Q: What does DFT-r2SCAN give for SrPtGe3 in I4mm (remark: without LO-TO splitting)?
A: The highest zone-center phonon frequency is 229 cm-1.

Task: estimate the DFT-r2SCAN result for chalcopyrite MgSiP₂ (+1.5% shear strain between [100] and [001]).
Answer: static dielectric constant 10.1